the aqueous equilibrium [TaO(OH)3(H2O)2] + C6H6O ⇌ [Ta(C6H5O)(OH)4(H2O)] + H2O, ligand, in any protonation state: phenolate by ωB97M-V/SMD//B3LYP-D4 with no outer waters (remark: not checked against measurements, and ωB97M-V/SMD's mean absolute error on binding constants is 8.1 log units) => base-10 logarithm of the equilibrium constant at 25 °C 2.3, standard Gibbs free energy of reaction at 25 °C -13.1 kJ/mol
the aqueous equilibrium [Hf(OH)4(H2O)2] + HSO4⁻ + H⁺ ⇌ [Hf(SO4)(OH)2(H2O)3] + H2O, ligand, in any protonation state: sulfate by ωB97M-V/C-PCM//B3LYP-D4 with no outer waters and a literature proton hydration energy (remark: not checked against measurements, and ωB97M-V/SMD's mean absolute error on binding constants is 8.1 log units) => base-10 logarithm of the equilibrium constant at 25 °C 8.7
the aqueous equilibrium [WO(O2)2(OH)2]²⁻ + H2O2 ⇌ [WO(O2)3]²⁻ + 2 H2O, ligand, in any protonation state: peroxide by LC-ωPBE-D3(BJ)/SMD//B3LYP-D4 with no outer waters (remark: not checked against measurements, and ωB97M-V/SMD's mean absolute error on binding constants is 8.1 log units) => base-10 logarithm of the equilibrium constant at 25 °C 4.9
the aqueous equilibrium [Ti(OH)4(H2O)2] + C10H16N2O8 ⇌ [Ti(C10H12N2O8)(H2O)] + 5 H2O, ligand, in any protonation state: ethylenediaminetetraacetate by ωB97M-V/C-PCM//B3LYP-D4 with no outer waters (remark: not checked against measurements, and ωB97M-V/SMD's mean absolute error on binding constants is 8.1 log units) => base-10 logarithm of the equilibrium constant at 25 °C 31.2
[WO2(OH)2(H2O)2](aq) + HF(aq) = [WO2F(OH)(H2O)2](aq) + H2O by ωB97M-V/SMD//B3LYP-D4 with 12 explicit outer waters (remark: not checked against measurements, and ωB97M-V/SMD's mean absolute error on binding constants is 1.8 log units) => base-10 logarithm of the equilibrium constant at 25 °C 3.1, standard Gibbs free energy of reaction at 25 °C -17.9 kJ/mol
the aqueous equilibrium [SiO(OH)3]⁻ + C6H6O3 ⇌ [Si(C6H5O3)(OH)4]⁻, ligand, in any protonation state: maltolate by PBE0-D3(BJ)/SMD//B3LYP-D4 with no outer waters (remark: not checked against measurements, and ωB97M-V/SMD's mean absolute error on binding constants is 8.1 log units) => base-10 logarithm of the equilibrium constant at 25 °C -2.4
[VO2F(OH)]⁻ + HF = [VO2F2]⁻ + H2O (aqueous) by r2SCAN-D4/SMD//B3LYP-D4 with 12 explicit outer waters (remark: not checked against measurements, and ωB97M-V/SMD's mean absolute error on binding constants is 1.8 log units) => base-10 logarithm of the equilibrium constant at 25 °C -0.7
reaction of aqueous Ge(OH)4 with C3H4O4 to form Ge(C3H3O4)(OH)3(H2O), ligand, in any protonation state: malonate by ωB97M-V/SMD//B3LYP-D4 with 12 explicit outer waters (remark: not checked against measurements, and ωB97M-V/SMD's mean absolute error on binding constants is 1.8 log units) => base-10 logarithm of the equilibrium constant at 25 °C -0.7, standard Gibbs free energy of reaction at 25 °C 4.0 kJ/mol
aqueous-phase reaction [Zr(OH)2(H2O)6]²⁺ + C2H2O4 → [Zr(C2O4)(H2O)6]²⁺ + 2 H2O, ligand, in any protonation state: oxalate by ωB97M-V/SMD//B3LYP-D4 with 12 explicit outer waters plus a DLPNO-CCSD(T) correction found without them (remark: not checked against measurements, and ωB97M-V/SMD's mean absolute error on binding constants is 1.8 log units) => base-10 logarithm of the equilibrium constant at 25 °C 10.3
binding of HF to [MoO3F(OH)]²⁻ in water to give [MoO3F2(H2O)]²⁻ by ωB97M-V/C-PCM//B3LYP-D4 with no outer waters (remark: not checked against measurements, and ωB97M-V/SMD's mean absolute error on binding constants is 8.1 log units) => base-10 logarithm of the equilibrium constant at 25 °C 4.9
the aqueous equilibrium [MoO3(OH)]⁻ + C3H6O3 ⇌ [MoO2(C3H4O3)(OH)(H2O)]⁻, ligand, in any protonation state: L-lactate by ωB97M-V/SMD//B3LYP-D4 with 12 explicit outer waters plus a DLPNO-CCSD(T) correction found without them (remark: not checked against measurements, and ωB97M-V/SMD's mean absolute error on binding constants is 1.8 log units) => base-10 logarithm of the equilibrium constant at 25 °C 2.7
[VO2(OH)2]⁻ + C6H6O2 = [VO2(C6H5O2)(OH)]⁻ + H2O (aqueous), ligand, in any protonation state: catecholate by ωB97M-V/C-PCM//B3LYP-D4 with no outer waters (remark: not checked against measurements, and ωB97M-V/SMD's mean absolute error on binding constants is 8.1 log units) => base-10 logarithm of the equilibrium constant at 25 °C 0.7
the aqueous equilibrium [MoO(OH)4]⁻ + Cl⁻ + H⁺ ⇌ [MoOCl(OH)3(H2O)]⁻ by ωB97M-V/C-PCM//B3LYP-D4 with no outer waters and a literature proton hydration energy (remark: not checked against measurements, and ωB97M-V/SMD's mean absolute error on binding constants is 8.1 log units) => base-10 logarithm of the equilibrium constant at 25 °C 3.8
formation of [Sn(HPO4)(OH)4(H2O)]²⁻ from [Sn(OH)6]²⁻ and H3PO4 in aqueous solution with release of H2O, ligand, in any protonation state: phosphate by ωB97M-V/SMD//B3LYP-D4 with 12 explicit outer waters plus a DLPNO-CCSD(T) correction found without them (remark: not checked against measurements, and ωB97M-V/SMD's mean absolute error on binding constants is 1.8 log units) => base-10 logarithm of the equilibrium constant at 25 °C 10.7
formation of [SnF3(OH)3]²⁻ from [SnF2(OH)4]²⁻ and HF in aqueous solution with release of H2O by r2SCAN-D4/SMD//B3LYP-D4 with no outer waters (remark: not checked against measurements, and ωB97M-V/SMD's mean absolute error on binding constants is 8.1 log units) => base-10 logarithm of the equilibrium constant at 25 °C 10.5
aqueous equilibrium [MoO3(OH)]⁻ + C4H6O6 ⇌ [MoO2(C4H4O6)(OH)(H2O)]⁻, ligand, in any protonation state: L-tartrate by r2SCAN-D4/SMD//B3LYP-D4 with 12 explicit outer waters (remark: not checked against measurements, and ωB97M-V/SMD's mean absolute error on binding constants is 1.8 log units) => base-10 logarithm of the equilibrium constant at 25 °C 1.1